HSE predicts that a C vacancy near the interface of SiO2 on 4H-SiC(1-100) (5.6 Å into the 4H-SiC from interface 1, at a site bonded to 4 Si) (remark: one site in one model; a metastable level; not converged with the cell's size; an unsure charge correction; this method missed its lab check) has an energy of the 4H-SiC CBM above the -2/-3 transition level of 0.76 eV, a -2/-3 CTL referenced to the VBM of amorphous SiO₂ of 4.53 eV and a CTL (-2/-3) depth below the a-SiO₂ CBM of 2.94 eV.